When thermal atomic layer deposition of ruthenium on Ru(10-11) with (ethylbenzene)(1,3-butadiene)ruthenium (EBBDRu) as the precursor and HCOOH as the co-reactant (doses: 10 Pa for 2 s then 100 Pa for 10 s, with 5 s purges, PhEt: ethylbenzene) is calculated with a mean-field microkinetic model on RPBE//rev-vdW-DF2 (worse than guessing on published processes) (remark: this model missed its lab check; the precursor already loosens a ligand as it lands; the model has no sink for the precursor's carbon, so any that stays limits growth; no growth of Ru, with solid C favoured; that may be false, as this functional puts deposition too far uphill), the net Ru GPC at 100 °C is 0.00 atoms/nm² and the net Ru GPC at 200 °C is 0.00 atoms/nm².